Simulation summary

Crystal; Symmetry; System; Theory; Remark; Result; lab value
cubic GaLiMoOs; F4̄3m; -; RPA@r2SCAN; -; formation energy from the elements -0.2 eV per atom; -
CaSn3Te4; Pm-3m; -; PBEsol; -; ΘD (elastic) 218.1 K; -
MgZrN2; I41/amd; -3% biaxial strain in the (001) plane; revM11; -; computed Eg 6.9 eV; -
B5N4P; I-4; +1.6% uniaxial strain along [001]; HSE06+BSE; -; RI at 589 nm (incl. excitons) 2.405; -
tetragonal Mo₃Ti₅; P4/mmm; -; r2SCAN+SOC; -; computed Eg 0.0 eV; Ti0.625Mo0.375 (alloy, bcc, Im-3m): band gap = 0 eV (a metal, no gap)
monoclinic O₅SrWZn; C2/c; -; r2SCAN; doubtful: two programs disagree under PBEsol; reciprocal of the direction-averaged inverse hole effective mass 1.136 m₀; -
hexagonal NiPd₅; P6̄2m; -; r2SCAN; -; spin polarisation of the electronic states near the Fermi level -67.78 %; -
tetragonal Hf₂TaW₃; P4/mmm; keeping the TaNb₂W₃ lattice; PBEsol; -; D(E) averaged from about 0.2 eV below to about 0.2 eV above EF 1.188 states/eV per atom; -